Calculated properties

At the HSE06-D3(BJ)//r2SCAN+rVV10 level, the reaction [C8H17O3P]H* + Ru(EtCp)2 → [C8H17O3P]Ru(EtCp)* + EtCpH (Ru(EtCp)2 = bis(ethylcyclopentadienyl)ruthenium) at a full inhibitor layer of octylphosphonic acid (bound by OctPO3H2 + OH* → PC8H18O3* + H2O; 0.7 per nm²) on methylated amorphous SiO2 with 2.8 Si-CH3/nm² and 1.4 OH/nm² (model of SiOCH) (1.45 nm² supercell) (remark: not checked against measurements; an unconfirmed saddle; one patch of a glass that a learned potential made; the slab may have a lower form) shows an E_TS relative to the separated reactants of 1.34 eV and an activation energy from the adsorbed state of 2.35 eV.